formula, symmetry, case, theory, remark, result
Nb4AsP3, Cm, "neutral niobium monovacancy (site 1 of 8), 32 atoms per supercell", PBEsol, -, density of states within about 0.4 eV of the Fermi energy 0.481 states/eV per atom
Al5AgNi4, P4/mmm, "(110) surface plane, 8.1 Å thick", HSE06, doubtful: it includes the strain energy of another functional's geometry, γ_surf 1.6 J m-2
Al3CuY2, Cm, "(010) surface plane, 4.4 Å thick", HSE06, doubtful, density of states within about 0.2 eV of the Fermi energy 0.502 states/eV per atom
V4Rh, C2/m, "(010) surface, 4.1 Å film", r²SCAN, -, γ_surf 2.7 J m-2
Al4Cu3Ir4Mo, C2, "(100) surface plane, 8.1 Å thick", r2SCAN+SOC, doubtful: it includes the strain energy of another functional's geometry, γ_surf 2.2 J m-2
GaZn2Co2, P4/mbm, "(100) surface plane, 8.8 Å thick", HISS, -, theoretical energy band gap 0.0 eV
RhRuSrP2, I-4m2, "zirconium atom occupying a strontium lattice site, 1/5 substitution", PET-MAD-S 1.6 (machine-learned potential), -, substitution energy E_sub 2.3 eV
Al3AuPt2Zr3, P-62m, "(10-10) surface plane, 17.7 Å thick", HSE12s, -, theoretical energy band gap 0.0 eV
IrNb, -, "(101)-cut slab, approximately 9 Å thick, with V on the outermost Nb sites", MGGAC, doubtful, work function φ 4.6 eV
Mo5Nb, C2/m, "hafnium atom occupying a niobium lattice site, 1/6 substitution", MACE-MPA-0 (machine-learned potential), -, substitution energy E_sub 0.0 eV
Ba4AgZn, P4/mmm, -, optB88-vdW, -, density of states within about 0.4 eV of the Fermi energy 1.070 states/eV per atom
Ti4Zr2HfN7, R3m, "oxygen atom occupying a nitrogen lattice site (site 4 of 7), doped with 14.3% oxygen", PBEsol, -, density of states within about 0.4 eV of the Fermi energy 0.407 states/eV per atom
Sn3AsTe2, -, "(110)-cut slab, slab thickness of about 12 Å, indexed in the ordered cell, Sn atoms nearest the surface replaced with Hf", r²SCAN, doubtful: the gap is so narrow that the bands may be crossed or inverted, theoretical min. direct gap 0.103 eV
Mn12SiGe3, Pm-3m, -, HSE06, doubtful, volume 16 Å^3/atom
InGa6N7, R3, "C substituting for N (site 1 of 3), 1 in 14", r²SCAN, -, cell length a 8.608 Å; c-axis length 7.901 Å; average nearest-neighbor distance at the 4-coordinate dopant site 2.025 Å; ΔV_atom/V_atom 0.904 %
SbTe, P-3m1, -, r2SCAN+D3(BJ), -, theoretical HOMO-LUMO gap 0.000 eV